Simulation summary

Calculations on the gas-phase ligand exchange IrCl(CO)3 + AlI3 → IrI(CO)3 + AlClI2 with ωB97X-D3(BJ) yield an Ir-I distance (new bond, first product) of 2.62 angstrom, a Mayer bond order between the newly bonded Ir and I atoms in the first product of 0.75 and an Ir Hirshfeld charge (first product) of -0.04 e.